Calculated properties

crystal	symmetry	case	theory	result	experimental value
orthorhombic Ag1 Ba2 O3	Immm	point defect Na$_{\mathrm{Ag}}$, 1/5 substitution	HSE	density of states within about 0.4 eV of the Fermi level 0.094 states/eV per atom	-
MnPd3	P63/mmc	-	r²SCAN	density of states within about 0.4 eV of the Fermi level 0.726 states/eV per atom; spin polarisation near the Fermi level -23.95 %; largest spin moment on one atom 4.287 μB	MnPd3 (tetragonal, I4/mmm): ordered moment = 4.1 μB (for Mn, 77 K)
Zr2TiGa2	C2/m	-	HSE12	density of states within about 0.4 eV of the Fermi level 0.539 states/eV per atom	-
tetragonal Ca1 Sc1 Se2	P4/nmm	neutral point defect V$_{\mathrm{Se}}$ (next to 5 Ca and 1 Sc), cell size N$_{atoms}$ = 32	HSE	density of states within about 0.4 eV of the Fermi level 0.317 states/eV per atom	-